First-principles data

## c-Si, substitutional Rh dopant (Rh_Si), net charge +1 e
DFT (PBEsol) results
remark: from a small supercell, whose images affect the defect strongly
radial distance R of the 4 nearest Si atoms from Rh: 2.32 Å
force constant k of the Rh–Si stretch (4 nearest Si atoms): 8.4 eV/Å²